* aqueous Ge(GeH3)3-OGeH3, before any attack on the bond shown by the dash: B3LYP-D4/C-PCM Ge–O_LG distance (LG: leaving group) 1.835 Å
* gaseous Ge(OEt)3, name: triethoxogermanium: ωB97X-D3(BJ) germanium–oxygen distance (centre to ligand) 1.779 Å, O–Ge–O valence angle 107 °
* second transition state in the aqueous cleavage of the Ge-O bond of Ge(OH)3-OSiH3 (a cluster model of SiGe's oxide) by HBr, 3 further explicit waters, etchant at 1 mol/L, its parts already together, associative path; at this point: Ge-O breaks: B3LYP-D4/C-PCM Ge–O_LG distance (LG: leaving group) 2.414 Å, modulus of the imaginary frequency ω$_{i}$ 93 cm-1
* the first intermediate in the aqueous cleavage of the Ge-O bond of GeF3-OSiH3 (a cluster model of SiGe's oxide) by HCl, 3 further explicit waters, etchant at 1 mol/L, its parts already together, associative path; at this point: adduct: B3LYP-D4/C-PCM Ge–O_LG distance (LG: leaving group) 1.798 Å, germanium–chlorine distance in the new bond 2.180 Å, angle between the newly bound group and the leaving group at the reaction center 121 °
* INT2 for Ge–O cleavage by HF in the GeO$_{2}$ cluster model Ge(OH)$_{3}$-OGe(OH)$_{3}$ in aqueous solution, 3 further explicit waters, etchant at 1 mol/L, associative path; at this point: adduct: B3LYP-D4/C-PCM Ge–O_LG distance (LG: leaving group) 2.013 Å, germanium–fluorine distance in the new bond 1.830 Å, angle between the newly bound group and the leaving group at the reaction center 178 °
* intermediate in the aqueous cleavage of the Ge-O bond of Ge(OH)3-OSi(OH)3 (a cluster model of SiGe's oxide) by OH⁻, 3 further explicit waters, etchant at 1 mol/L, associative path; at this point: adduct: B3LYP-D4/C-PCM Ge–O_LG distance (LG: leaving group) 1.905 Å
* second transition state for Ge–O bond breaking in GeO$_{2}$ wet etching by aqueous F⁻ (cluster model Ge(OGeH$_{3}$)(OH)$_{2}$-OGeH$_{3}$), 3 further explicit waters, etchant at 1 mol/L, associative path; at this point: Ge-O breaks and 2 H transfers: B3LYP-D4/C-PCM Ge–O_LG distance (LG: leaving group) 2.068 Å, modulus of the imaginary frequency ω$_{i}$ 908 cm-1
* intermediate in the aqueous cleavage of the Ge-O bond of Ge(GeH3)3-OH (a cluster model of germanium) by H3PO4, 3 further explicit waters, etchant at 1 mol/L, associative path; at this point: adduct: B3LYP-D4/C-PCM Ge–O_LG distance (LG: leaving group) 2.346 Å
* gaseous Ge(OtBu)4: PBE0-D3(BJ) Ge-O bond length (central atom to ligand) 1.751 Å, intrinsic atomic orbital charge on the central Ge 1.60 e, net Bader charge on the Ge center 2.50 e
* first intermediate in the aqueous cleavage of the Ge-O bond of Ge(OH)2F-OSiH3 (a cluster model of SiGe's oxide) by HF with H3O⁺, 3 further explicit waters, etchant at 1 mol/L, its parts already together, associative path; at this point: adduct: B3LYP-D4/C-PCM Ge–O_LG distance (LG: leaving group) 1.815 Å
* gaseous Ge(OEt)⁺, singlet, cation of: ethoxogermanium: ωB97X-D3(BJ) Ge–O interatomic distance 1.655 Å
* third transition state in the aqueous cleavage of the Ge-O bond of Ge(OH)3-OGeH3 (a cluster model of GeO2) by HF with H3O⁺, 3 further explicit waters, etchant at 1 mol/L, its parts already together, associative path; at this point: Ge-O breaks: B3LYP-D4/C-PCM Ge–O_LG distance (LG: leaving group) 2.928 Å, modulus of the imaginary frequency ω$_{i}$ 45 cm-1
* the first transition state in the aqueous cleavage of the Ge-O bond of GeCl3-OGeH3 (a cluster model of GeO2) by H3PO4, 3 further explicit waters, etchant at 1 mol/L, associative path; at this point: Ge-O forms: B3LYP-D4/C-PCM Ge–O_LG distance (LG: leaving group) 1.758 Å, modulus of the imaginary frequency ω$_{i}$ 86 cm-1, forming Ge–O bond distance 2.491 Å, entering group–reaction centre–leaving group angle 81 °
* second intermediate in the aqueous cleavage of the Ge-O bond of GeCl(OH)2-OGeH3 (a cluster model of GeO2) by water, 3 further explicit waters, in pure water, associative path; at this point: adduct: B3LYP-D4/C-PCM Ge–O_LG distance (LG: leaving group) 1.818 Å
* gaseous Ge(O)Me⁺, singlet, cation of: methyloxogermanium: ωB97X-D3(BJ) Ge–O interatomic distance 1.583 Å, Ge–C interatomic distance 1.904 Å, θ(C–Ge–O) 180 °
* fourth transition state in the aqueous cleavage of the Ge-O bond of Ge(OH)F2-OGe(OH)3 (a cluster model of GeO2) by H3PO4, 3 further explicit waters, etchant at 1 mol/L, associative path; at this point: 2 H transfers: B3LYP-D4/C-PCM Ge–O_LG distance (LG: leaving group) 2.034 Å, modulus of the imaginary frequency ω$_{i}$ 616 cm-1